Computed values

* MgS (#59), bismuth-on-magnesium substitution (site 2 of 2), substitution level 1/24: DFT-HSE06 computed maximum gap around the Fermi energy 1.339 eV, computed energy gap between occupied and unoccupied states 1.339 eV, net spin magnetic moment per cell 1 μ_B
* InAl3P2As2 (P-4m2), neutral As-on-P antisite, 32-atom cell: sX-LDA computed maximum gap around the Fermi energy 1.617 eV, computed energy gap between occupied and unoccupied states 1.617 eV
* Ga5Al3As8 (R3m): DFT-HSE06 computed maximum gap around the Fermi energy 1.637 eV, computed energy gap between occupied and unoccupied states 1.637 eV
* In5AlP4Sb2 (#156), sulfur-on-antimony substitution (site 1 of 2), substitution level 1/6: DFT-HSE06 computed maximum gap around the Fermi energy 0.205 eV, computed energy gap between occupied and unoccupied states 0.205 eV, net spin magnetic moment per cell 1 μ_B, largest atomic spin magnetic moment 0.191 μ_B
* ScGaMgO4 (#160): DFT-PBEsol computed maximum gap around the Fermi energy 3.223 eV, computed energy gap between occupied and unoccupied states 3.223 eV
* BaLa2FeS5 (#140), antimony-on-iron substitution, substitution level 1/4: r2SCAN+rVV10 computed maximum gap around the Fermi energy 0.368 eV, computed energy gap between occupied and unoccupied states 0.041 eV
* SiO2 (C2/c), Nb substituting for Si (site 1 of 2), 1 in 18: DFT (LDA) computed maximum gap around the Fermi energy 4.199 eV, computed energy gap between occupied and unoccupied states 0.720 eV; vs observed: undoped SiO2 (phase not stated): band gap = 8.8 eV (approximate value)
* I (C2), Cl substituting for I (site 3 of 4), 1 in 24: r2SCAN0 computed maximum gap around the Fermi energy 2.077 eV, computed energy gap between occupied and unoccupied states 2.077 eV; vs observed: undoped I (Cmce): band gap = 1.3 eV
* Y3CuSnSeS6 (P1), close pair: DD-r2SCANH+SOC computed maximum gap around the Fermi energy 2.728 eV, computed energy gap between occupied and unoccupied states 2.728 eV
* Ag2W2O7 (P-1): DFT-HSE06 computed maximum gap around the Fermi energy 3.679 eV, computed energy gap between occupied and unoccupied states 3.679 eV
* ordered AlP0.875As0.125 (#6), cadmium-on-aluminum substitution (site 7 of 8), substitution level 1/32: r2SCAN+D3(BJ)-ATM computed maximum gap around the Fermi energy 1.719 eV, computed energy gap between occupied and unoccupied states 0.000 eV
* CsFeF4 (Pbcm): DFT-HSE06 (remark: not the ground state) computed maximum gap around the Fermi energy 3.676 eV, computed energy gap between occupied and unoccupied states 3.676 eV, largest atomic spin magnetic moment 4.375 μ_B